ωB97M-V without VV10//ωB97X-D3(BJ) gives gaseous SiHBrI (name: bromoiodosilyl radical) a permanent dipole moment of 0.82 D.

scalar-relativistic r²SCAN predicts that a single gas-phase pair of neutral Na and Cd atoms (lowest electronic state found, positive if the Cd end is positive) has an electric dipole moment μ(r = 0.2 Å) of -1.53 D, an electric dipole moment μ(r = 0.25 Å) of -2.29 D, an electric dipole moment μ(r = 0.3 Å) of -2.93 D, an electric dipole moment μ(r = 0.35 Å) of -3.70 D, an electric dipole moment μ(r = 0.4 Å) of -0.06 D and an electric dipole moment μ(r = 0.45 Å) of 0.71 D.

scalar-relativistic r²SCAN gives a single gas-phase pair of neutral Si and Ti atoms (lowest electronic state found, positive if the Ti end is positive) an electric dipole moment μ(r = 1 Å) of 2.76 D, an electric dipole moment μ(r = 1.1 Å) of 2.83 D, an electric dipole moment μ(r = 1.2 Å) of 3.07 D, an electric dipole moment μ(r = 1.3 Å) of 3.22 D, an electric dipole moment μ(r = 1.4 Å) of 3.36 D and an electric dipole moment μ(r = 1.5 Å) of 1.24 D.

PBE0-D3(BJ) predicts that gaseous NbF3 (remark: a ground state's spin is unsure) has a total dipole moment of 1.10 D, a HOMO energy (E_HOMO) of -6.22 eV, a computed HOMO-LUMO gap of 3.48 eV, a zero-point energy of 13.9 kJ mol⁻¹ and a standard molar entropy S°_m(298 K) of 325 J/(mol K).

PBE0-D3(BJ) gives gaseous [Ge(OtBu)2]2 a dipole moment μ of 0.01 D, an E(HOMO) of -5.86 eV, a computed HOMO–LUMO gap of 5.39 eV, a ZPE of 1324.1 kJ mol⁻¹, an absolute entropy at 298 K (standard state) of 783 J/(mol K) and a harmonic IR peak position of the most intense band of 1224 cm-1.

rev-vdW-DF2 predicts that gaseous Pd(C8H5F3NO)2 (C8H5F3NO has SMILES [O-]C(=Cc1ccccn1)C(F)(F)F) (from the crystal with space group P-1, 2 formula units per primitive cell) has a permanent dipole moment of 0.00 D, an average Pd–O bond length of 1.988 angstrom and an average Pd–N bond length of 2.063 angstrom.

ωB97M-V without VV10//ωB97X-D3(BJ) predicts that gaseous SnCl(OEt) (name: chloro(ethoxo)tin) has a permanent dipole moment of 1.73 D.

PBE0-D3(BJ) gives gaseous [Sr(OtBu)2]2 a dipole moment μ of 9.24 D, an E(HOMO) of -5.63 eV, a computed HOMO–LUMO gap of 4.29 eV, a ZPE of 1307.9 kJ mol⁻¹, an absolute entropy at 298 K (standard state) of 848 J/(mol K) and a harmonic IR peak position of the most intense band of 3114 cm-1.

scalar-relativistic r²SCAN gives a single gas-phase pair of neutral Kr and Xe atoms (lowest electronic state found, positive if the Xe end is positive) an electric dipole moment μ(r = 3.5 Å) of -0.06 D and an electric dipole moment μ(r = 3.75 Å) of -0.03 D.

PBE0-D3(BJ) predicts that gaseous MoO2(NEt2)2 has a dipole moment μ of 4.80 D, an E(HOMO) of -6.39 eV, a computed HOMO–LUMO gap of 5.03 eV, a ZPE of 747.3 kJ mol⁻¹, an absolute entropy at 298 K (standard state) of 564 J/(mol K) and a harmonic IR peak position of the most intense band of 989 cm-1.

ωB97M-V without VV10//ωB97X-D3(BJ) predicts that gaseous MoF2Cl (name: chlorodifluoromolybdenum) has a permanent dipole moment of 0.17 D.

scalar-relativistic r²SCAN predicts that a single gas-phase pair of neutral Ba and Pt atoms (lowest electronic state found, positive if the Pt end is positive) has an electric dipole moment μ(r = 0.4 Å) of -2.45 D, an electric dipole moment μ(r = 0.45 Å) of -3.49 D, an electric dipole moment μ(r = 0.5 Å) of -1.28 D, an electric dipole moment μ(r = 0.6 Å) of -3.34 D, an electric dipole moment μ(r = 0.7 Å) of -2.34 D and an electric dipole moment μ(r = 0.8 Å) of 0.97 D.